Task: estimate the r²SCAN+rVV10 result for the band of the umbrella of CH3 bonded to Si (3 modes per cell) at the reacting site before the step O-SiMe3* + SiCl4 → O-SiCl3* + SiMe3Cl (earlier: SiMe3(NMe2) binds at O-H and loses NMe2 as HNMe2) on alpha-cristobalite SiO2 (101) surface carrying 4.9 × 10¹⁴ single silanols/cm² (1.6 nm² cell) (remark: such values missed their lab check in r2SCAN+rVV10).
Answer: harmonic frequency ω of the band's lowest-frequency mode 1268 cm⁻¹ and harmonic wavenumber of the highest mode in the band 1279 cm⁻¹